Computed values

compound; case; functional; remark; result
amorphous SiO2 with 4.1 F per nm²; ligand transfer F* + HCl → Cl* + HF, which hands Cl to a top Si atom (originally bonded to 3 O and 1 F), 1.45 nm² cell; ωB97M-V//r²SCAN+rVV10 with a CCSD(T) cluster correction; "r2SCAN+rVV10 missed its lab check on barriers; one patch of a glass that a learned potential made"; "activation barrier relative to the adsorbed state 2.19 eV; ΔETS (relative to the separated reactants) 1.92 eV; reverse activation barrier relative to the adsorbed products 1.61 eV; overall barrier including desorption (largest rise from any state to a later one) 2.19 eV"
H-terminated Si0.5Ge0.5(100)-(2×1) surface with one H per dimer atom; etch step (*Ge)2(*GeH)SiH + HF(g) → (*Ge)2SiHF + *GeH2 (HF breaking the Si-Ge dimer bond), starting geometry around one Si atom: Si-H bond of 1.49 Å, Si-Ge bonds of 2.38, 2.39 and 2.44 Å, in a cell of 1.22 nm²; HSE06-D3(BJ)//r²SCAN+rVV10; "r2SCAN+rVV10 missed its lab check on barriers; one random arrangement of the alloy"; "activation barrier relative to the adsorbed state 1.54 eV; ΔETS (relative to the separated reactants) 1.36 eV; energy barrier for the back reaction 2.35 eV; overall activation barrier (maximum energy increase from any state to a subsequent one) 1.54 eV"
Si(100)(2×1) with two F atoms per dimer (one on each Si); "etch step F2(g) → F (on a further Si) + F (on a further Si and its neighbour Si), with the surface's Si-Si parted (the first reaction of F2 near the C-Si dimer bond of (*Si)2(*SiF)CF; C in place of the reacting Si atom), cell area 1.18 nm²"; HSE06-D3(BJ)//r²SCAN+rVV10; "r2SCAN+rVV10 missed its lab check on barriers; another bond may react more easily"; "activation barrier relative to the adsorbed reactants 0.09 eV; ΔETS vs. isolated reactants 0.02 eV; energy barrier for the reverse reaction 5.81 eV; overall reaction barrier, taken as the greatest climb from any state to one after it 0.09 eV"
otherwise H-covered 4H-SiC(11-20); reaction H(g) + Cl* → HCl(g) (abstraction by a radical) at a surface Si atom, a neighbouring C bears H, 1.07 nm² cell; rev-vdW-DF2//r²SCAN+rVV10; r2SCAN+rVV10 missed its lab check on barriers; "activation barrier relative to the adsorbed state 0.31 eV; energy of the transition state above the separated reactants 0.23 eV; Ea,rev (from adsorbed products) 0.31 eV; overall energy barrier including desorption (largest rise from any state to a later one) 0.31 eV"